Calculated properties

With r2SCAN+U+rVV10, we obtain for ilmenite-type cadmium titanate a bulk modulus of 176 GPa. As measured, CdTiO3 (phase not stated) has a bulk modulus of 214 GPa.

Calculations on Co₆Sn₂B (Fm3̄m) with r²SCAN yield a bulk modulus of 167 GPa.

With r2SCAN+rVV10, we obtain for tin monoxide (P4/ncc) a bulk modulus of 22 GPa. As measured, SnO (P4/nmm) has a bulk modulus of 35 GPa.

With r²SCAN, we obtain for Sr5In (Pnma) a bulk modulus of 14 GPa.

With r²SCAN, we obtain for Ca₃AlAs₃ (Pnma) a bulk modulus of 50 GPa.

With r²SCAN, we obtain for Li₄CoFe₃O₈ (Pmma) a bulk modulus of 142 GPa.

With r2SCAN+rVV10, we obtain for LiBaMgGaSiN4 (I41/a) a bulk modulus of 125 GPa.

Calculations on Zr₂Be₂Sb (R3̄m) with r²SCAN yield a bulk modulus of 110 GPa.

Calculations on InAl3N4 (Cm) with r²SCAN yield a bulk modulus of 189 GPa.

With r2SCAN+rVV10, we obtain for Hf₂CI₂ (P3̄m1) a bulk modulus of 55 GPa.

With r2SCAN+U, we obtain for Zr₁₁VO₂₄ (P1) a bulk modulus of 204 GPa.

Calculations on Li₂BeZnGa₂As₄ (P4̄m2) with r2SCAN+rVV10 yield a bulk modulus of 69 GPa.